First-principles data

Q: What does optB88-vdW//r2SCAN+rVV10 give for MoCl5 adsorbed on a full inhibitor layer of benzotriazole (bound by benzotriazole → C6H4N3* + ½ H2; 5.0 per nm²), less one molecule per cell, on pristine TiN(100) (1.78 nm² surface unit cell) (remark: not checked against measurements; it binds more strongly between the inhibitors; its electronic state is in doubt; the adsorbed precursor is ionized, so this holds only at about one per cell)?
A: The adsorption energy for molecular (undissociated) adsorption, negative if favorable is -1.13 eV.

Q: What does rev-vdW-DF2//r2SCAN+rVV10 give for (1-ethyl-1,4-cyclohexadiene)(ethylbenzene)ruthenium adsorbed on a full inhibitor layer of acetylacetone (enol) (bound by Hacac + NH2* → C5H7O2* + NH3; 3.4 per nm²), less one molecule per cell, on amorphous Si3N4 with 4.3 NH2 and 4.3 NH per 100 Å² of surface (1.16 nm² surface unit cell) (remark: not checked against measurements; one patch of a glass that a learned potential made; the slab has a lower form)?
A: The adsorption energy for molecular (undissociated) adsorption, negative if favorable is -0.72 eV.

Task: estimate the r2SCAN+rVV10 result for MoO2Br2 adsorbed on a full inhibitor layer of bis(dimethylamino)dimethylsilane (bound by SiMe2(NMe2)2 + H* → SiC4H12N* + C2H7N; 2.1 per nm²), less one molecule per cell, on amorphous SiO2 with 4.1 OH per 100 Å² of surface (1.45 nm² surface unit cell) (remark: not checked against measurements; one patch of a glass that a learned potential made; the reference layer relaxed to a lower form; the slab has a lower form).
Answer: adsorption energy for molecular (undissociated) adsorption, negative if favorable -0.78 eV

Q: What does optB88-vdW//r2SCAN+rVV10 give for bis(ethylcyclopentadienyl)ruthenium adsorbed on a full inhibitor layer of pyridine (bound by pyridine → C5H4N* + ½ H2; 4.7 per nm²), less one molecule per cell, on bare Cu(111) surface (1.48 nm² surface unit cell) (remark: not checked against measurements)?
A: The adsorption energy for molecular (undissociated) adsorption, negative if favorable is -1.12 eV.

Task: estimate the optB88-vdW//r2SCAN+rVV10 result for bis(acetylacetonato)dioxomolybdenum adsorbed on a full inhibitor layer of (dimethylamino)trimethylsilane (bound by SiMe3(NMe2) → SiC5H14N* + ½ H2; 2.0 per nm²), less one molecule per cell, on bare Mo(110) surface (1.54 nm² surface unit cell) (remark: not checked against measurements; its electronic state is in doubt).
Answer: adsorption energy for molecular (undissociated) adsorption, negative if favorable -5.21 eV

Task: estimate the r2SCAN+rVV10 result for tetraisopropoxohafnium adsorbed on a full inhibitor layer of butanethiol (bound by BuSH → C4H9S* + ½ H2; 5.7 per nm²) on bare Ru(0001) surface (1.57 nm² surface unit cell) (remark: not checked against measurements).
Answer: adsorption energy for molecular (undissociated) adsorption, negative if favorable -0.85 eV

Q: What does r2SCAN+rVV10 give for tetrakis(dimethylamido)titanium adsorbed on a full inhibitor layer of aniline (bound by aniline + OH* → C6H6N* + H2O; 2.7 per nm²), less one molecule per cell, on amorphous TiO2 with 4.1 OH per 100 Å² of surface (1.46 nm² surface unit cell) (remark: not checked against measurements; one patch of a glass that a learned potential made)?
A: The adsorption energy for molecular (undissociated) adsorption, negative if favorable is -1.55 eV.

Q: What does r2SCAN+rVV10 give for Mo(CO)6 adsorbed on a full inhibitor layer of benzotriazole (bound by benzotriazole → C6H5N3*; 2.0 per nm²), less one molecule per cell, on bare W(110) surface (1.48 nm² surface unit cell) (remark: not checked against measurements)?
A: The adsorption energy for molecular (undissociated) adsorption, negative if favorable is -0.56 eV.

Task: estimate the optB88-vdW//r2SCAN+rVV10 result for H2 adsorbed on a full inhibitor layer of methanesulfonic acid (bound by MeSO3H + OH* → CH3SO3* + H2O; 3.6 per nm²) on amorphous Al2O3 with 7.2 OH per 100 Å² of surface (1.11 nm² surface unit cell) (remark: r2SCAN+rVV10 missed its lab check on layers' densities and losses; one patch of a glass that a learned potential made; the reference surface relaxed to a lower form; the slab has a lower form).
Answer: adsorption energy for molecular (undissociated) adsorption, negative if favorable -0.10 eV

Q: What does optB88-vdW//r2SCAN+rVV10 give for HfCl4 adsorbed on a full inhibitor layer of aniline (bound by aniline → aniline*; 1.8 per nm²) on bare Pt(111) surface (1.67 nm² surface unit cell) (remark: not checked against measurements; it binds more strongly between the inhibitors)?
A: The adsorption energy for molecular (undissociated) adsorption, negative if favorable is -1.30 eV.

Q: What does r2SCAN+rVV10 give for dichlorobis(cyclopentadienyl)hafnium adsorbed on a full inhibitor layer of aniline (bound by aniline + OH* → C6H6N* + H2O; 4.2 per nm²) on amorphous HfO2 with 6.7 OH per 100 Å² of surface (1.19 nm² surface unit cell) (remark: not checked against measurements; one patch of a glass that a learned potential made)?
A: The adsorption energy for molecular (undissociated) adsorption, negative if favorable is -0.74 eV.

Q: What does optB88-vdW//r2SCAN+rVV10 give for HfCl4 adsorbed on (0001)-oriented hexagonal La2O3 with a hydroxyl-terminated surface carrying 10.0 OH sites per nm² (1.20 nm² surface unit cell) (remark: not checked against measurements; includes a rearrangement of the surface; the slab has a lower form; the surface has many forms, and lower ones may exist)?
A: The adsorption energy for molecular (undissociated) adsorption, negative if favorable is -3.64 eV.

Q: What does r2SCAN+rVV10 give for MoO2Br2 adsorbed on Si(100)-(2×1):H with one H per dimer atom (1.18 nm² surface unit cell) (remark: not checked against measurements)?
A: The adsorption energy for molecular (undissociated) adsorption, negative if favorable is -0.46 eV.

Q: What does r2SCAN+rVV10 give for 3-hexyne adsorbed on amorphous Ta2O5 with 4.7 OH per 100 Å² of surface (1.27 nm² surface unit cell) (remark: not checked against measurements; one patch of a glass that a learned potential made; the slab has a lower form)?
A: The adsorption energy for molecular (undissociated) adsorption, negative if favorable is -1.00 eV.

Task: estimate the rev-vdW-DF2//r2SCAN+rVV10 result for HfCl4 adsorbed on a full inhibitor layer of acetylacetone (enol) (bound by Hacac + OH* → C5H7O2* + H2O; 3.0 per nm²) on hydroxylated m-ZrO2(-111) with 4.5 bridging OH/nm² (1.33 nm² surface unit cell) (remark: not checked against measurements; the adsorbed precursor has a lower state, perhaps behind a barrier).
Answer: adsorption energy for molecular (undissociated) adsorption, negative if favorable -0.32 eV

Q: What does optB88-vdW//r2SCAN+rVV10 give for MoF6 adsorbed on OH-functionalized 4H-SiC(0001) with one group on each top-layer Si atom (0.98 nm² surface unit cell) (remark: not checked against measurements; an electron probably moves on adsorption; on the hexagonally stacked one of this polytype's two terraces)?
A: The adsorption energy for molecular (undissociated) adsorption, negative if favorable is -0.39 eV.